First-principles data

gas-phase protolysis Pt(MeCp)(CH3)2Cl + HCl → Pt(MeCp)(CH3)Cl2 + CH4 / ωB97M-V//ωB97X-D3(BJ) (remark: this method missed its lab check on activation energies) / 298 K enthalpy of the transition structure for elementary step 2 of 2 on the singlet PES relative to infinitely separated reactants 126.2 kJ mol⁻¹
clean Co(0001), surface Co atom (bonded to 9 Co, and to F of the adsorbate; 0.1 Å above the adsorbate-free surface's top heavy atom; one of 3 alike) beside adsorbed atomic F, surface concentration Γ = 1.19 nm⁻² / RPBE ΔSCF on r2SCAN+rVV10 geometries (remark: its lab check passed, but had no case like this; its calibration, in a metal, may not carry over; about the mean of a spin-split line) / Co 2p3/2 core-level binding energy relative to E_F (calibrated against one experimental peak) 778.11 eV
a-InGaZnO (In:Ga:Zn = 2:1:3), O atom (neighbours Ga at 1.79 Å (which has 4 O), In at 2.15 Å (6 O), In at 2.16 Å (6 O); 3.67 Å from the defect) at an O vacancy (charge 0; the missing O was bonded to 1 In and 2 Zn; nearest metals In at 1.2 Å, Zn at 2.3 Å, Zn at 2.4 Å, In at 3.0 Å and Zn at 3.1 Å), broadening width 1 eV, energies corrected to reproduce the experimental peak in ZnO / r2SCAN with a full core hole (remark: not checked against measurements; a learned potential made the glass; includes a lasting rearrangement of the glass) / absolute height of the 1st of 3 peaks in the oxygen K-edge absorption spectrum 0.98 Mb / peak absorption cross section at the oxygen K edge (2nd peak out of 3) 0.77 Mb / σ_peak (O K-edge XAS, peak 3 of 3) 0.81 Mb
amorphous In-Ga oxide (In:Ga = 3:1), O atom (bonded to 4 In; 2.95 Å from the defect) at an O vacancy (charge +2; the missing O was bonded to 2 In and 1 Ga; nearest metals Ga at 2.1 Å, In at 2.5 Å, In at 2.7 Å, In at 3.1 Å and In at 3.2 Å) / LAK on r2SCAN geometries (remark: such values missed their lab check; a learned potential made the glass; the sign means little, as η is near 1) / ¹⁷O NMR quadrupolar coupling parameter C_Q 4.77 MHz
BN (F-43m), Be on B's site next to interstitial H, charge -1, spin 1/2, about C3v symmetry, nucleus: N with 3 B at 1.52 Å and 1 Be at 1.64 Å, 3.13 Å from the atom with the most spin / HSE06 (remark: this charge is never the stable one) / smallest-magnitude principal value of the ¹⁴N hyperfine tensor 8.04 MHz / intermediate-magnitude principal value of the ¹⁴N hyperfine tensor 8.04 MHz / ¹⁴N hyperfine A-tensor eigenvalue with the largest absolute value 9.89 MHz / core spin-polarisation contribution to the ¹⁴N Fermi contact term -0.34 MHz
reaction Ru(C2H5)Cp(CO)2(g) + 5/2 HCHO(g) → Ru(s) + 7/2 C2H2(g) + 9/2 CO(g) + 4 H2(g) / r2SCAN+rVV10//rev-vdW-DF2 (remark: this method missed its lab check, putting depositions too far uphill) / electronic energy of reaction 11.94 eV / reaction free energy at 200 °C with each gas at 1 bar 4.98 eV / reaction free energy at 300 °C with each gas at 1 bar 3.77 eV / reaction free energy at 400 °C with each gas at 1 bar 2.55 eV
a-InGaZnO (In:Ga:Zn = 3:2:1), Zn atom (bonded to 4 O; 3.28 Å from the defect) at interstitial H (charge -1; as H on metal; nearest metals Zn at 1.8 Å, In at 1.8 Å, In at 2.7 Å, Zn at 3.3 Å and Zn at 3.3 Å) / r2SCAN (remark: such values missed their lab check; a learned potential made the glass; usually not the lowest form at this charge) / electric quadrupole interaction constant C_Q(⁶⁷Zn) -9.5 MHz / EFG asymmetry parameter η 0.82
NbN (niobium nitride) (P-6m2), Cl interstitial migration, kick-out configuration with Cl in place of N at the energy minimum, transport along the fastest axis [001], 1 bar Cl2 atmosphere, hypothetical dilute solution with no compound forming / r2SCAN+rVV10 + harmonic transition-state theory on rescaled r2SCAN geometries and vibrations (remark: not checked against measurements; the small cell strains the interstitial, raising its energy; the small cell strains the saddle, raising its energy; a lower path may have been missed; reaching this path from the most stable site may cost more) / log₁₀ of the permeability Φ (atoms m⁻¹ s⁻¹) at 100 °C -139.1 / log₁₀ of the permeability Φ (atoms m⁻¹ s⁻¹) at 400 °C -69.2 / log₁₀ of the permeability Φ (atoms m⁻¹ s⁻¹) at 800 °C -36.8
a single Al adatom on Al(111) with Pb in a quarter of its top layer / transition-state theory on RPBE (remark: not checked against measurements; a lower route may have been missed; the adatom is metastable, as it's lower once it enters or rearranges the surface; the added element's arrangement is assumed; the prefactor is assumed, and may be tenfold off) / exchange rate per path with a surface atom at 25 °C 9300 s⁻¹ / exchange rate per path with a surface atom at 100 °C 690000 s⁻¹ / exchange rate per path with a surface atom at 250 °C 1e+08 s⁻¹ / exchange rate per path with a surface atom at 400 °C 1.7e+09 s⁻¹
Mo segregant at the N-terminated Cu(111)/TiN(111) coincidence interface, areal solute density 1/0.66 nm⁻², commensurate 4:3 surface cells, θ = 30°, ε(TiN) = -2.4%, -2.4% / RPBE (remark: the same calculation in r2SCAN missed its lab check; an idealized interface, with no sites tried inside the TiN; the two sides sheared, so it depends on the coverage) / Rice-Wang change in work of separation per solute atom, solute on the Cu fracture surface (negative if embrittling) 1.91 eV
ring-opening step cyclo[CCH(O)CH2CH2CCHCHCH]* -> CHCHCCH(O)CH2CH2CCH* on the Rh(100) surface / RPBE//rev-vdW-DF2 (remark: not checked against measurements) / reaction energy with each species adsorbed separately -0.47 eV
clean (100) surface of MgO, one impact of a neutral 35 eV Ar atom, incident along the normal, aimed at a point 0.1 Å from the middle of the widest gap between the top atoms, on a line that passes 1.40 Å from O at the top and 1.45 Å from Mg at the top, slab at 0 K / r2SCAN molecular dynamics (remark: the total energy wasn't well conserved; one trajectory, not a mean) / total kinetic energy of the atoms remaining at the end of the 361 fs trajectory 8.99 eV / final potential energy gain after 361 fs 8.48 eV / heat carried away to the surrounding material via damping during the entire 361 fs simulation 11.54 eV
alpha-quartz silica (P3221), Li_i–C_O, net magnetization 1 μB (q = +2), 2 μB (q = +1), metastable geometry for q = +1 / HISS (remark: one charge is never the lowest (negative U); the pair isn't bound at some charges; one vibration describes it poorly; from an extrapolated curve; such barriers missed their lab check, and real ones can be far lower) / ΔE_b for electron capture, q = +2 (classical, from potential energy curves along the configuration coordinate) 0.07 eV / ΔE_b for e⁻ capture (Marcus), initial charge state +2 0.19 eV
RuAl(110) / SiO2(0001) α-quartz (O-terminated) coincidence interface containing interstitial F, areal solute density 1/1.26 nm⁻², commensurate 10:6 surface cells, θ = 0°, ε(SiO2) = 1.1%, -1% / r2SCAN (remark: not checked against measurements; an idealized interface, with no sites tried inside the SiO2; the partner has distorted; may not be fully relaxed; the host has moments that may be an artifact; the interface was relaxed in a higher electronic state) / segregation energy at the most stable site, relative to an interstitial site in bulk RuAl (negative = favourable) -5.14 eV
the reaction NiI* → Ni* + I* on Al-terminated NiAl(100) / r2SCAN+rVV10//rev-vdW-DF2 (remark: this method puts whole depositions too far uphill) / reaction energy with each species adsorbed separately 0.20 eV
a-InGaZnO (In:Ga:Zn = 4:2:3), O atom (neighbours Ga at 1.83 Å (which has 4 O), Zn at 2.00 Å (4 O), In at 2.11 Å (5 O); 2.72 Å from the defect) at an O vacancy (charge 0; the missing O was bonded to 2 In and 2 Zn; nearest metals Zn at 1.8 Å, In at 1.9 Å, Zn at 2.1 Å, In at 2.4 Å and Ga at 3.4 Å), broadening width 1 eV, energies corrected to reproduce the experimental peak in ZnO / LAK with a full core hole on r2SCAN geometries (remark: such values missed their lab check; a learned potential made the glass) / O K-edge NEXAFS peak position (5th of 5) 547.3 eV
MFM capacitor at V = 0 (film: Pca21 ZrO2 (001), both electrodes: TiN (111) with Ti termination), 8 cation planes thick, rock-salt TiN strained to fit the film, abrupt single-domain model, polarization counted from cubic fluorite, with 1 O removed for each outermost cation at its top interface, polarized away from the top interface / RPBE on r2SCAN+rVV10 geometries (remark: not checked against measurements; includes any change in the interface's reconstruction) / uncorrected reaction energy for oxygen loss from the stoichiometric interface, referred to O2 at 0 K 4.72 eV per O removed
clean anatase TiO2(101) surface, C atom (in C9H21O3Ti; bonded to H, O and 2 C; C-O 1.41 Å, C-C 1.52 Å) of the adsorbed product of the step Ti(OiPr)4 → Ti(OiPr)3* + OiPr*, surface concentration Γ = 0.86 nm⁻² / PBEsol ΔSCF on r2SCAN+rVV10 geometries (remark: its lab check passed, but had no case like this; the product may have lower forms) / C 1s BE (vs. E_vac of the adsorbate-free surface, one-point calibration to experiment) 292.54 eV
a-InGaO (In:Ga = 1:5), Ga atom (bonded to 4 O at 1.82 to 1.86 Å), quenched sample no. 3, free of defects / r2SCAN with semicore states (remark: such values missed their lab check; a learned potential made the glass) / ⁷¹Ga quadrupole coupling constant (C_Q) -16.2 MHz
cubic yttria, H_i–Al_Y, charge +2, spin 1/2, on the Y site with 6 O at a mean 2.28 Å, about C1 symmetry, nucleus: O with 1 Al at 1.82 Å and 3 Y at 2.38 to 2.60 Å, 2.93 Å from the atom with the most spin / HSE06 / ¹⁷O hyperfine coupling (A_xx + A_yy + A_zz)/3 -4.82 MHz / anisotropic part b of the ¹⁷O hyperfine interaction (A∥ = a_iso + 2b) -6.56 MHz / ¹⁷O quadrupole coupling constant -2.50 MHz / EFG asymmetry parameter η 0.54 / net unpaired spin inside the atomic Voronoi polyhedron 0.036 electrons / s-projected spin magnetization within the atom's PAW sphere 0.001 electrons
β-Ga2O3 (C2/m), Zn on Ga's site next to interstitial Li, charge +1, spin 1/2, on the Ga site with 4 O at a mean 1.84 Å, about C1 symmetry, nucleus: Ga with 4 O at 1.82 to 1.88 Å, 3.12 Å from the atom with the most spin / DD-PBE0 on HSE06 geometries / nuclear quadrupole coupling constant (NQCC) of gallium-69 22.6 MHz / net unpaired spin inside the atomic Voronoi polyhedron -0.004 electrons
ZrSi2 (zirconium disilicide) (Cmcm), suspended 0.83 nm diameter [100]-oriented nanowire, 12 atoms/cell, cell formula Zr4Si8, 300 K, I ∥ wire axis / r2SCAN (remark: not checked against measurements; partly reconstructed from the ideal cut) / ballistic conductance 2.00 G₀ / ballistic conductance normalised to cross-sectional area 0.285 ×10¹⁵ S/m² / ratio of ballistic conductance per cross-sectional area to that of the bulk 0.860 / conductivity normalised by its bulk value at the same constant τ 0.486
amorphous InGaZnO4 of low density (5.53 g/cm³), hydroxyl's O at interstitial H (charge +1) / r2SCAN with a full core hole (remark: such values missed their lab check; a learned potential made the glass; some sites aren't minima in HSE06; some sites include a lasting rearrangement of the glass) / chemical shift of the O K-edge NEXAFS onset from the same atom's defect-free value, mean across the 7 sites with 1 Ga and 2 Zn in the first coordination shell 1.88 eV / edge-onset shift of the O K-edge X-ray absorption, same atom with versus without the defect, mean over 6 sites bonded to 2 In 1.73 eV / chemical shift of the O K-edge NEXAFS onset from the same atom's defect-free value, mean across the 5 sites with 2 In and 1 Zn in the first coordination shell 1.87 eV / edge-onset shift of the O K-edge X-ray absorption, same atom with versus without the defect, mean over 3 sites bonded to 3 In 1.83 eV / chemical shift of the O K-edge NEXAFS onset from the same atom's defect-free value, mean across the 4 sites with 1 In and 1 Ga in the first coordination shell 1.70 eV / per-atom defect-induced shift of the O K-edge onset, averaged over the 3 O sites coordinated by 1 In, 1 Ga and 1 Zn 1.88 eV
additional rhenium atom in the amorphous Ta50C25N25 matrix, largest-void insertion with ionic relaxation, mean of the per-site values / r2SCAN (remark: this method missed its lab check; a learned potential made the glass; a lower path may be missing; the glass settled further at some sites; single hops understate the barrier to diffusion) / lowest barrier for a single hop 2.19 eV / transition-state solution energy for the easiest hop, relative to bulk rhenium 2.94 eV